Computed values

| formula | symmetry | system | functional | remark | result |
|---|---|---|---|---|---|
| monoclinic ordered Mg$_{0.6}$Zn$_{0.4}$O | C2/m, #12 | neutral missing magnesium atom (V$_{\mathrm{Mg}}$) (site 2 of 2), 30-atom cell, from the pure elements | PBE+D3(BJ) | doubtful: it includes the strain energy of another functional's geometry | formation energy 7.58 eV |
| monoclinic ordered CaBr$_{0.5}$Cl$_{1.5}$ | Pm, #6 | - | DFT (PBEsol) | - | longitudinal wave velocity of the polycrystalline aggregate 3.826 km s⁻¹; S-wave velocity of the polycrystalline material 2.136 km s⁻¹; Debye temperature Θ$_D$ from the average sound velocity 231.9 K |